DFT results

(0001) ZrCu3 surface (space group No. 194), slab thickness = 10.4 Å; HSE06; E_vac − EF: 4.05 eV
In6AlPAs6 (space group Imm2), neutral In-on-As antisite (site 1 of 3), 28-atom cell; PBEsol; mean outward displacement of first-shell atoms from the defect site: 0.131 Å; maximum host-atom displacement Δr_max: 0.230 Å
(100) Cu2Zn3 surface (space group No. 43), slab thickness = 4.3 Å; PET-OMAD-S (machine-learned potential); γ_surf: 1.08 J/m^2
TiS (titanium monosulphide) (space group No. 109), Zr_Ti, 1 in every 18 substituted; PBEsol0; theoretical widest band gap in the vicinity of the Fermi level: 0.697 eV; theoretical HOMO-LUMO energy gap ΔEHL: 0.697 eV
Y2Rh3Au (space group No. 166), Cd_Au, 1 in every 4 substituted; r2SCAN; substitution energy E_sub: 0.76 eV
(110) Sr2CaBN3 surface (space group No. 123), slab thickness = 10.4 Å; PBEsol; γ_surf: 0.52 J/m^2
Cu2SiTe4 (space group No. 111), Sb_Cu, 1 in every 8 substituted; r2SCAN; lattice parameter c: 5.578 Å; average nearest-neighbor distance at the 4-coordinate dopant site: 2.881 Å; ΔV_atom/V_atom: 2.754 %
ordered Ga0.5Al0.5As (space group No. 44); r2SCAN; density of states within about 0.2 eV of the Fermi energy: 0.346 states/eV per atom